r2SCAN+D3(BJ)-ATM run on Pd3CuSn4 in P-3m1 finished: density of electronic states g(E) within roughly 0.2 eV on either side of the Fermi level = 0.337 states/eV per atom